DFT results

HSE06 hybrid DFT predicts that SrN$_2$ (space group I4/mmm) has an electron band mass of 0.43 m0.
r2SCAN meta-GGA gives Sc$_4$SnC$_2$Bi (space group P$\bar{6}$m2) a plasma frequency of 4.43 eV, a root mean square (RMS) electron velocity on the Fermi surface of 5.56 ×10⁵ m/s, a resistivity–mean free path product (ρλ) of 18.5 ×10⁻¹⁶ Ω m², a smallest principal plasma frequency of 1.03 eV, a maximum plasma energy ħω_p of 5.38 eV and a resistivity × MFP along the best axis of 13.0 ×10⁻¹⁶ Ω m².
r2SCAN meta-GGA predicts that Zr$_4$CuP (space group P4/mcc) has a bare intraband plasma frequency ħω_p of 3.06 eV, a minimum principal-axis bare plasma energy ħω_p,min of 2.63 eV, an energy of the lowest-lying plasmon of 16.88 eV, a Q$_{LSP}$ (−ε′/ε″) at 633 nm of 0.12, a solar absorptivity of the opaque material of 39 % and a fraction of daylight transmitted by a 10-nm-thick film of 22 %.
r²SCAN+rVV10 predicts that NaAuH$_3$ (space group P$\bar{1}$) has an E$_f$ of -0.1 eV per atom.
r2SCAN meta-GGA predicts that CrNi$_3$P$_4$ (space group Pm) has a Cr 3d projected DOS at the Fermi level (states/eV per Cr atom) of 0.66, a Ni 3d projected DOS at the Fermi level (states/eV per Ni atom) of 0.34 and a P 3p projected DOS at the Fermi level (states/eV per P atom) of 0.20.
r²SCAN+rVV10 predicts that Hg$_5$Sb$_2$Br$_5$ (space group P$\bar{1}$) has a DOS at E$_F$ of 0.12 per eV per atom.
r2SCAN meta-GGA gives Ti$_2$C (space group P$\bar{3}$m1) a R at λ = 450 nm of 42 %, a R at λ = 550 nm of 37 %, a R at λ = 633 nm of 37 % and a R at λ = 650 nm of 39 %.
r2SCAN meta-GGA gives NiCu$_2$Au$_4$ (space group I4/mmm) a plasma frequency of 5.56 eV, a root mean square (RMS) electron velocity on the Fermi surface of 6.94 ×10⁵ m/s, a resistivity–mean free path product (ρλ) of 11.9 ×10⁻¹⁶ Ω m², a smallest principal plasma frequency of 5.43 eV, a maximum plasma energy ħω_p of 5.63 eV and a resistivity × MFP along the best axis of 11.7 ×10⁻¹⁶ Ω m².
r2SCAN meta-GGA predicts that K$_2$NaTcO$_4$ (space group I$\bar{4}$) has a cell volume per atom of 17 Å3/atom.
r²SCAN+rVV10 gives C$_{17}$H$_{18}$OS$_2$ (space group Iba2) an average QTAIM charge of C of 0.01 e, an average QTAIM charge of H of 0.05 e, an average QTAIM charge of O of -1.21 e and an average QTAIM charge of S of 0.03 e.
r²SCAN+rVV10 gives C$_9$H$_{12}$N$_4$O (space group P$\bar{1}$) a per-atom electron population of the occupied C(2p) states of 2.7, a DOS-weighted average of E − E$_{VBM}$ over occupied C 2p states of -5.32 eV, a per-atom electron population of the occupied H(1s) states of 0.7, a DOS-weighted average of E − E$_{VBM}$ over occupied H 1s states of -5.62 eV, a per-atom electron population of the occupied O(2p) states of 4.7 and a DOS-weighted average of E − E$_{VBM}$ over occupied O 2p states of -3.42 eV.
r2SCAN meta-GGA gives ZrV$_4$Mo (space group F$\bar{4}$3m) a d$_{NN}$(V–V) of 2.52 Å, a shortest Zr–V bond length of 2.96 Å and a shortest V–Mo bond length of 2.97 Å.